First-principles data

We ran r²SCAN on Mg2Si [Fm-3m] (+1.2% uniaxial strain along [111]) and found that its strain-induced change in total energy is 1.096 meV per atom and its σ_uniaxial (tensile > 0) is 1.377 GPa.

We ran PET-MAD-S 1.6 (machine-learned potential) on Al2BAs3 [P3m1] (+3.6% shear strain between [1-100] and [0001]) and found that its strain-induced change in total energy is 3.403 meV per atom and its tangential stress is 1.603 GPa.

We ran GGA-PBE on B1 YAs (-4.5% biaxial strain in the (001) plane) and found that its strain-induced change in total energy is 73.03 meV per atom and its mean in-plane stress (negative in compression) is -11.77 GPa.

We ran r2SCAN+rVV10 on Ge5Si [P3m1] (+0.75% biaxial strain in the (11-20) plane) and found that its strain-induced change in total energy is 1.397 meV per atom and its mean in-plane stress (negative in compression) is 1.362 GPa.

We ran PBEsol+D3 on BeTe [F-43m] (-0.8% biaxial strain in the (001) plane) and found that its strain-induced change in total energy is 0.978 meV per atom and its mean in-plane stress (negative in compression) is -0.865 GPa.

We ran PET-OMAD-S+D3(BJ) (machine-learned potential) on brucite-type H2CdO2 (-1% biaxial strain in the (0001) plane) and found that its strain-induced change in total energy is 0.837 meV per atom and its mean in-plane stress (negative in compression) is -1.433 GPa.

We ran GGA-PBEsol on LiBSiO4 [I-4] (+1.6% biaxial strain in the (001) plane) and found that its strain-induced change in total energy is 1.827 meV per atom and its mean in-plane stress (negative in compression) is 2.264 GPa.

We ran GFN1-xTB (tight binding) on zinc-blende AlAs (-0.8% biaxial strain in the (111) plane) and found that its strain-induced change in total energy is 1.216 meV per atom and its mean in-plane stress (negative in compression) is -1.109 GPa.

We ran MEAM (force field) on L11 PtCu [R-3m] (+1% biaxial strain in the (0001) plane) and found that its strain-induced change in total energy is 2.605 meV per atom and its mean in-plane stress (negative in compression) is 2.938 GPa.

When fcc Al (+1% uniaxial strain along [110], other dimensions held) is calculated with MEAM (force field), the strain-induced change in total energy is 0.599 meV per atom and the σ_uniaxial (tensile > 0) is 1.142 GPa.

We ran GGA-PBEsol on rock-salt CaS (-0.8% biaxial strain in the (111) plane) and found that its strain-induced change in total energy is 1.231 meV per atom and its mean in-plane stress (negative in compression) is -0.958 GPa.

When rorisite (CaFCl) (+3% biaxial strain in the (001) plane, other dimensions held) is calculated with optB88-vdW, the strain-induced change in total energy is 13.74 meV per atom and the mean in-plane stress (negative in compression) is 3.967 GPa.

When α-BeSO4 (+2.4% biaxial strain in the (001) plane) is calculated with PET-MAD-S 1.6 (machine-learned potential), the strain-induced change in total energy is 2.035 meV per atom and the mean in-plane stress (negative in compression) is 1.141 GPa.

When MgZnO2 [R-3m] (-0.75% biaxial strain in the (11-20) plane) is calculated with rigid-ion Morse (force field), the strain-induced change in total energy is 1.198 meV per atom and the mean in-plane stress (negative in compression) is -2.788 GPa.

We ran rev-vdW-DF2 on Na2Te [Fm-3m] (+0.8% uniaxial strain along [110]) and found that its strain-induced change in total energy is 0.088 meV per atom and its σ_uniaxial (tensile > 0) is 0.243 GPa.

When alpha-quartz SiO2 [P3121] (+1.2% biaxial strain in the (0001) plane) is calculated with GGA-PBE, the strain-induced change in total energy is 0.966 meV per atom and the mean in-plane stress (negative in compression) is 0.960 GPa.

When C54 TiSi2 [Fddd] (+1.5% uniaxial strain along [010]) is calculated with MACE-MPA-0 (machine-learned potential), the strain-induced change in total energy is 2.320 meV per atom and the σ_uniaxial (tensile > 0) is 3.566 GPa.

When ordered ZnSe0.5Te0.5 [P-4m2] (+3% uniaxial strain along [001], other dimensions held) is calculated with Stillinger-Weber (force field), the strain-induced change in total energy is 7.101 meV per atom and the σ_uniaxial (tensile > 0) is 2.913 GPa.

We ran SCAN on zinc-blende CdTe [F-43m] (+1% biaxial strain in the (001) plane) and found that its strain-induced change in total energy is 1.191 meV per atom and its mean in-plane stress (negative in compression) is 0.385 GPa.

When rocksaline MgMoN2 (+1% biaxial strain in the (0001) plane) is calculated with PET-MAD-S 1.6 (machine-learned potential), the strain-induced change in total energy is 3.780 meV per atom and the mean in-plane stress (negative in compression) is 6.208 GPa.

We ran r2SCAN+D3(BJ) on LiZnP [F-43m] (-0.5% uniaxial strain along [001]) and found that its strain-induced change in total energy is 0.191 meV per atom and its σ_uniaxial (tensile > 0) is -0.712 GPa.

We ran MACE-MPA-0 (machine-learned potential) on ZrSiC2 [P3m1] (-4.5% biaxial strain in the (0001) plane, other dimensions held) and found that its strain-induced change in total energy is 58.91 meV per atom and its mean in-plane stress (negative in compression) is -17.93 GPa.

When AuGa2 [Fm-3m] (-1.5% uniaxial strain along [001]) is calculated with CHGNet 0.3.0 (machine-learned potential), the strain-induced change in total energy is 0.113 meV per atom and the σ_uniaxial (tensile > 0) is -0.151 GPa.

When zinc-blende GaAs [F-43m] (-3% biaxial strain in the (001) plane, other dimensions held) is calculated with r2SCAN+D3(BJ), the strain-induced change in total energy is 24.27 meV per atom and the mean in-plane stress (negative in compression) is -6.117 GPa.